crystal & case & method & remark & result \\
\hline
second transition state in the aqueous cleavage of the Si-N bond of SiF3-NHSiH3 (a cluster model of silicon nitride) by acetic acid & 3 further explicit waters, etchant at 1 mol/L, associative path; at this point: H transfer & B3LYP-D4/C-PCM & - & Si–N(leaving group) distance 1.713 Å; magnitude of the imaginary frequency ν‡ 444 cm⁻¹ \\
third transition state of NH₃-aided water attack on the silicon nitride model cluster SiF₃-N(SiH₃)₂ in aqueous solution (Si–N cleavage pathway) & 3 further explicit waters, etchant at 1 mol/L, associative path; at this point: H transfer & B3LYP-D4/C-PCM & - & Si–N(leaving group) distance 1.919 Å; magnitude of the imaginary frequency ν‡ 1032 cm⁻¹ \\
second transition state of the Si-N bond-breaking wet-etch reaction between aqueous HF and Si(NH₂)F₂-NH₂ (SiN_x cluster model) & 3 further explicit waters, etchant at 1 mol/L, associative path; at this point: 2 H transfers & B3LYP-D4/C-PCM & - & Si–N(leaving group) distance 1.702 Å; magnitude of the imaginary frequency ν‡ 476 cm⁻¹ \\
third transition state in the aqueous cleavage of the Si-N bond of Si(OSiH3)2(NH2)-NHSiH3 (a cluster model of silicon oxynitride) by HF2⁻ & 3 further explicit waters, etchant at 1 mol/L, associative path; at this point: H transfer & B3LYP-D4/C-PCM & - & Si–N(leaving group) distance 1.904 Å; magnitude of the imaginary frequency ν‡ 1004 cm⁻¹ \\
transition state of the gas-phase reaction HN(CH3)2 + SiH(OSiH3)3 → H2 + Si(OSiH3)3(N(CH3)2) & singlet path; second reactant: a molecular model of a hydride; surface modeled: silica & ωB97X-D3(BJ) & - & Si-N distance (forming bond) 1.83 Å; BO_Mayer(Si–N) of the forming bond 0.80 \\
third intermediate in the aqueous cleavage of the Si-N bond of Si(NH2)2(OH)-NHSiH3 (a cluster model of silicon nitride) by water (helped by NH3) & 3 further explicit waters, etchant at 1 mol/L, associative path; at this point: adduct & B3LYP-D4/C-PCM & - & Si–N(leaving group) distance 2.016 Å \\
the first intermediate in the aqueous cleavage of the Si-N bond of Si(NH2)2(OH)-NH2 (a cluster model of silicon nitride) by H3PO4 & 3 further explicit waters, etchant at 1 mol/L, associative path; at this point: adduct & B3LYP-D4/C-PCM & - & Si–N(leaving group) distance 1.729 Å \\
second transition state in the aqueous cleavage of the Si-N bond of Si(NH2)3-NHSiH3 (a cluster model of silicon nitride) by water (helped by acetic acid) & 3 further explicit waters, etchant at 1 mol/L, associative path; at this point: H transfer & B3LYP-D4/C-PCM & - & Si–N(leaving group) distance 1.759 Å; magnitude of the imaginary frequency ν‡ 724 cm⁻¹ \\
transition state 1 of the Si(OH)₃-N(CH₃)₂ + OH⁻ reaction in water (Si–N scission, cluster model of SiCN) & 3 further explicit waters, etchant at 1 mol/L, associative path; at this point: Si-O forms and 2 H transfers & B3LYP-D4/C-PCM & - & Si–N(leaving group) distance 1.973 Å; magnitude of the imaginary frequency ν‡ 195 cm⁻¹; Si-O distance (forming bond) 2.111 Å; ∠(incoming group···central atom–leaving group) 172 degrees \\
first transition state in the aqueous cleavage of the Si-N bond of Si(OH)-NH at a corner of the cage Si4(NH)6, whose other corners bear H (a cluster model of silicon nitride) by H3PO4 & 3 further explicit waters, etchant at 1 mol/L, associative path; at this point: Si-O forms & B3LYP-D4/C-PCM & - & Si–N(leaving group) distance 1.897 Å; magnitude of the imaginary frequency ν‡ 90 cm⁻¹; Si-O distance (forming bond) 2.498 Å; ∠(incoming group···central atom–leaving group) 178 degrees \\
the first intermediate in the aqueous cleavage of the Si-N bond of Si(NH2)2F-NHSiH3 (a cluster model of silicon nitride) by acid hydrolysis with H3O⁺ & no further explicit waters, etchant at 1 mol/L, associative path; at this point: adduct & B3LYP-D4/C-PCM & - & Si–N(leaving group) distance 1.712 Å; Si–O distance to the incoming group 1.654 Å; angle of the new bond relative to the bond to the leaving group 125 degrees \\
second transition state in the aqueous cleavage of the Si-N bond of Si(NHSiH3)(OSiH3)(OH)-NHSiH3 (a cluster model of silicon oxynitride) by acid hydrolysis with H3O⁺ & 3 further explicit waters, etchant at 1 mol/L, associative path; at this point: H transfer & B3LYP-D4/C-PCM & - & Si–N(leaving group) distance 2.003 Å; magnitude of the imaginary frequency ν‡ 526 cm⁻¹ \\
third intermediate in the aqueous cleavage of the Si-N bond of Si(NH2)2F-NHSiH3 (a cluster model of silicon nitride) by NH3 & 3 further explicit waters, etchant at 1 mol/L, associative path; at this point: adduct & B3LYP-D4/C-PCM & - & Si–N(leaving group) distance 1.820 Å; Si–O distance to the incoming group 1.751 Å; angle of the new bond relative to the bond to the leaving group 89 degrees \\
second intermediate species in Si–N bond rupture through attack of HF₂⁻ on SiF₃-NHSiH₃ (a molecular model of silicon nitride) in aqueous medium & 3 further explicit waters, etchant at 1 mol/L, associative path; at this point: adduct & B3LYP-D4/C-PCM & - & Si–N(leaving group) distance 1.816 Å \\
first intermediate in the aqueous cleavage of the Si-N bond of Si(OSiH3)2(NH2)-NHSiH3 (a cluster model of silicon oxynitride) by water & 3 further explicit waters, in pure water, associative path; at this point: adduct & B3LYP-D4/C-PCM & - & Si–N(leaving group) distance 1.751 Å \\
the fifth intermediate in the aqueous cleavage of the Si-N bond of Si(NH2)2F-NHSiH3 (a cluster model of silicon nitride) by NH3 & 3 further explicit waters, etchant at 1 mol/L, associative path; at this point: adduct & B3LYP-D4/C-PCM & - & Si–N(leaving group) distance 2.021 Å; Si–O distance to the incoming group 1.754 Å; angle of the new bond relative to the bond to the leaving group 88 degrees \\
intermediate in the aqueous cleavage of the Si-N bond of Si(NH2)2(OH)-N(SiH3)2 (a cluster model of silicon nitride) by water & 3 further explicit waters, in pure water, associative path; at this point: adduct & B3LYP-D4/C-PCM & - & Si–N(leaving group) distance 1.773 Å \\
the sixth intermediate in the aqueous cleavage of the Si-N bond of Si(NH2)2F-NH2 (a cluster model of silicon nitride) by acid hydrolysis with H3O⁺ & 3 further explicit waters, etchant at 1 mol/L, associative path; at this point: adduct & B3LYP-D4/C-PCM & - & Si–N(leaving group) distance 1.950 Å \\
first transition state for Si-N bond breaking in silicon nitride wet etching (cluster model Si(NH₂)₃-NH₂, aqueous, H2O attack assisted by H₃PO₄) & 3 further explicit waters, etchant at 1 mol/L, associative path; at this point: Si-O forms & B3LYP-D4/C-PCM & - & Si–N(leaving group) distance 1.820 Å; magnitude of the imaginary frequency ν‡ 73 cm⁻¹; Si-O distance (forming bond) 2.836 Å; ∠(incoming group···central atom–leaving group) 165 degrees \\
the second intermediate in the aqueous cleavage of the Si-N bond of Si(NHSiH3)F2-NHSiH3 (a cluster model of silicon nitride) by HF2⁻ & 3 further explicit waters, etchant at 1 mol/L, associative path; at this point: adduct & B3LYP-D4/C-PCM & - & Si–N(leaving group) distance 1.711 Å \\
Si(NH₂)₃-NHBH₂ cluster model of SiBN at the second transition state of Si–N cleavage by F⁻(aq) & 3 further explicit waters, etchant at 1 mol/L, associative path; at this point: Si-N breaks and H transfer & B3LYP-D4/C-PCM & - & Si–N(leaving group) distance 2.158 Å; magnitude of the imaginary frequency ν‡ 678 cm⁻¹ \\
reactant complex of the gas-phase ligand exchange Si(CH3)3(N(CH3)2) + Al(CH3)3 → Si(CH3)4 + Al(N(CH3)2)(CH3)2 & singlet state & ωB97X-D3(BJ) & - & distance between the Si and N atoms whose bond is broken in the reaction 1.81 Å; MBO(Si–N) for the bond broken during the reaction 0.84; distance between the Al and C atoms whose bond is broken in the reaction 1.98 Å; MBO(Al–C) for the bond broken during the reaction 1.04; Si–C separation for the bond created by the reaction 3.63 Å; MBO(Si–C) for the bond formed during the reaction 0.03 \\
the second transition state in the aqueous cleavage of the Si-N bond of Si(NHSiH3)(NH2)2-NHSiH3 (a cluster model of silicon nitride) by acid hydrolysis with H3O⁺ & 3 further explicit waters, etchant at 1 mol/L, associative path; at this point: 3 H transfers & B3LYP-D4/C-PCM & - & Si–N(leaving group) distance 1.739 Å; magnitude of the imaginary frequency ν‡ 414 cm⁻¹ \\
second intermediate in the aqueous cleavage of the Si-N bond of SiF3-NHSiH3 (a cluster model of silicon nitride) by HF with acetic acid & 3 further explicit waters, etchant at 1 mol/L, its parts already together, associative path; at this point: adduct & B3LYP-D4/C-PCM & - & Si–N(leaving group) distance 1.930 Å \\
first intermediate in the aqueous cleavage of the Si-N bond of Si(NHSiH3)2F-NHSiH3 (a cluster model of silicon nitride) by two HF & 3 further explicit waters, etchant at 1 mol/L, its parts already together, associative path; at this point: adduct & B3LYP-D4/C-PCM & - & Si–N(leaving group) distance 1.721 Å \\
second intermediate in the aqueous cleavage of the Si-N bond of Si(NH2)F2-NHSiH3 (a cluster model of silicon nitride) by water & 3 further explicit waters, in pure water, associative path; at this point: adduct & B3LYP-D4/C-PCM & - & Si–N(leaving group) distance 1.731 Å; Si–O distance to the incoming group 1.715 Å; angle of the new bond relative to the bond to the leaving group 119 degrees \\
first transition state for cleavage of the Si-N bond in the silicon nitride cluster model Si(NH₂)₃-NHSi(NH₂)₃ by aqueous HF₂⁻ & 3 further explicit waters, etchant at 1 mol/L, associative path; at this point: Si-F forms & B3LYP-D4/C-PCM & - & Si–N(leaving group) distance 1.757 Å; magnitude of the imaginary frequency ν‡ 135 cm⁻¹; Si-F distance (forming bond) 2.352 Å; ∠(incoming group···central atom–leaving group) 173 degrees \\
third transition state in the aqueous cleavage of the Si-N bond of Si(OSiH3)3-NHSiH3 (a cluster model of silicon oxynitride) by OH⁻ & 3 further explicit waters, etchant at 1 mol/L, associative path; at this point: Si-N breaks and H transfer & B3LYP-D4/C-PCM & - & Si–N(leaving group) distance 2.108 Å; magnitude of the imaginary frequency ν‡ 548 cm⁻¹ \\
gas-phase reaction WCl5 + cyclo[NHSiH2NHSiH2] → W(NHSiH2NHSiH2Cl)Cl4 & second reactant: a molecular model of a silazane ring of two Si; surface modeled: silicon nitride & ωB97X-D3(BJ) & a structure keeps a stray imaginary mode & r(Si-N) for the reacting bond of reactant 2 1.73 Å; Mayer bond order of the second reactant's reacting silicon–nitrogen bond 1.05; Hirshfeld stockholder charge on the Si atom where the second reactant reacts 0.42 e \\
second transition state in the aqueous cleavage of the Si-N bond of Si(NHSiH3)2(NH2)-NH2 (a cluster model of silicon nitride) by acid hydrolysis with H3O⁺ & 3 further explicit waters, etchant at 1 mol/L, associative path; at this point: H transfer & B3LYP-D4/C-PCM & - & Si–N(leaving group) distance 1.755 Å; magnitude of the imaginary frequency ν‡ 202 cm⁻¹ \\
sixth transition state in the aqueous cleavage of the Si-N bond of Si(NH2)2F-N(SiH3)2 (a cluster model of silicon nitride) by H3PO4 & 3 further explicit waters, etchant at 1 mol/L, associative path; at this point: Si-N breaks & B3LYP-D4/C-PCM & - & Si–N(leaving group) distance 2.738 Å; magnitude of the imaginary frequency ν‡ 54 cm⁻¹ \\
third transition state in the aqueous cleavage of the Si-N bond of Si(SiH3)(NH2)2-NHSiH3 (a cluster model of silicon-rich nitride) by water (helped by H3PO4) & 3 further explicit waters, etchant at 1 mol/L, associative path; at this point: H transfer & B3LYP-D4/C-PCM & - & Si–N(leaving group) distance 1.879 Å; magnitude of the imaginary frequency ν‡ 1040 cm⁻¹ \\